DFT results

## hydroxylated α-cristobalite SiO₂(101) (single silanols, 4.9 OH/nm²), reaction O-H* + [Cu(iPr-amd)]2 → O-Cu2(iPr-amd)* + HiPr-amd (first ligand exchange; iPr-amd = N,N'-diisopropylacetamidinato), computational cell spanning 1.63 nm^2
HSE06-D3(BJ)//r2SCAN+rVV10 results
remark: r2SCAN+rVV10 missed its lab check on barriers
activation barrier (from the adsorbed state): 0.55 eV
transition-state energy (relative to the separated reactants): -1.24 eV
reverse barrier (from the adsorbed products): 0.05 eV
overall barrier (largest rise from any state to a later one, desorption included): 1.70 eV